According to DFT-PBE, NiPt (#166) has a lattice constant a of 2.714 Å, a lattice constant c of 12.76 Å, a density of 15.54 g/cm³, a mean distance to the nearest neighbour of 2.641 Å and a shortest distance between two atoms of 2.641 Å.

At the DFT-PBE level, the point defect Mo_Nb[0] (site 2 of 2) in TiNb2MoN4 (#156) (32-atom host supercell, chemical potentials taken from the elemental phases) shows a defect formation energy of 1.05 eV.

At the WC level, A15 Mo3Al shows a density of states within about 0.4 eV of the Fermi level of 0.451 states/eV per atom.

At the DFT-PBE level, CuRh2Se4 (#141) (remark: doubtful) shows a density of states within about 0.4 eV of the Fermi level of 0.437 states/eV per atom.

At the DFT-r2SCAN level, spinel CdCr2Se4 shows a largest spin moment on one atom of 3.167 μB.

At the DFT-PBE level, the (10-11) surface of CaZn2Sb2 (P-3m1) (10.4 Å film) shows a mean distance to the nearest neighbour of 2.756 Å, a distance between the film's outermost nuclei of 7.725 Å and a shortest distance between two atoms of 2.616 Å.

According to DFT-PBE, the (11-20) surface of ZnSiN2 (R3m) (7.7 Å film) has a mean distance to the nearest neighbour of 1.770 Å, a distance between the film's outermost nuclei of 6.911 Å and a shortest distance between two atoms of 1.642 Å.

At the DFT-PBE level, Y2Sc2InN5 (#139) (remark: doubtful: it includes the strain energy of another functional's geometry) shows an energy of formation of -1.37 eV per atom.

At the PBE+D3(BJ) level, TaNb3S8 (#10) shows a density of states within about 0.4 eV of the Fermi level of 0.474 states/eV per atom.

At the rev-vdW-DF2 level, the point defect Cl_S (site 1 of 4) in TaMo3S8 (#187) (1-in-24 replacement) (remark: doubtful) shows a density of states within about 0.4 eV of the Fermi level of 0.134 states/eV per atom.

At the DFT-HSE06 level, the (110) surface plane of zinc-blende SiGe (H-passivated thin film, t = 11.9 Å) shows a calculated smallest direct gap of 1.715 eV.

According to DFT-r2SCAN, Al6PSb2As3 (#6) (remark: doubtful) has a mean electron mass of 0.23 electron masses.

According to HSE06@PBE, the (110) surface plane of Ta2O5 (#65) (11.1-Å-thick slab) has an electron affinity of 3.57 eV. In experiments on Ta2O5 (phase not stated), the electron affinity is 3.3 eV.

At the rVV10 level, a neutral Ag vacancy in ReAg2Cl6 (R-3) (36-atom cell) (remark: not the ground state) shows a net spin moment of the cell of 11 μB and a largest spin moment on one atom of 1.632 μB.

According to rev-vdW-DF2, a two-dimensional structure of BAs (#187) (1-layer) has a cleavage energy of 0.31 J/m².

At the DFT-PBE level, the point defect Vac_Li[0] in LiMgVO4 (#63) (28-atom host supercell, chemical potentials taken from the elemental phases) shows a defect formation energy of 4.96 eV.